Q: What does HSE06 hybrid DFT give for Mn on Ga's site in InGaZnO4 (space group P2/m) (Ga and Zn ordered in rows, charge +1, spin 3/2, about Cs symmetry, nucleus: Zn with 4 O at 1.96 to 2.04 Å, 3.36 Å from the atom with the most spin, mean of 2 alike) (remark: the isotropic part lacks core polarization)?
A: The isotropic ⁶⁷Zn hyperfine coupling a is 2.87 MHz and the axial ⁶⁷Zn hyperfine coupling b (A∥ = a + 2b) is 0.24 MHz.